## 4H-CSi (P6_3mc), gallium substituting for silicon (GaSi), 4H polytype, charge 0, spin 1/2, on the hexagonal site of Si, about C1 symmetry, nucleus: Si with 4 C at 1.87 to 1.91 Å, 1.87 Å from the atom with the most spin
PBEsol on HSE06 geometries results
remark: rough, as it's sensitive to the k-mesh; the isotropic part lacks core polarization
isotropic ²⁹Si hyperfine coupling a: 8.35 MHz
axial ²⁹Si hyperfine coupling b (A∥ = a + 2b): -1.44 MHz

## diamond cubic Si (Fd-3m), copper–zinc defect pair (Cu_{i}–Zn_{Si}), charge 0, spin 1/2, about Cs symmetry, nucleus: Si with 3 Si at 2.34 to 2.36 Å, 1 Cu at 2.53 Å and 1 Zn at 2.55 Å, with the most spin, mean of 2 alike
r2SCAN on HSE06 geometries results
remark: the isotropic part lacks core polarization
isotropic ²⁹Si hyperfine coupling a: -62.7 MHz
axial ²⁹Si hyperfine coupling b (A∥ = a + 2b): -18.6 MHz

## beta-Si3N4 (P63/m), Zr on Si's site, charge -1, spin 1/2, about Cs symmetry, nucleus: Si with 4 N at 1.66 to 1.77 Å, 2.94 Å from the atom with the most spin
hybrid DFT (HSE06) results
remark: the isotropic part lacks core polarization
isotropic ²⁹Si hyperfine coupling a: -24.2 MHz
axial ²⁹Si hyperfine coupling b (A∥ = a + 2b): -0.80 MHz

## sinoite (N2OSi2), vacant silicon site (VSi), charge -1, spin 1/2, about C1 symmetry, nucleus: Si with 1 O at 1.63 Å and 3 N at 1.71 to 1.74 Å, 1.71 Å from the atom with the most spin, the higher in isotropic coupling's size of 2 such
hybrid DFT (HSE06) results
remark: this charge is never the stable one; the isotropic part lacks core polarization
isotropic ²⁹Si hyperfine coupling a: 31.1 MHz
axial ²⁹Si hyperfine coupling b (A∥ = a + 2b): -0.81 MHz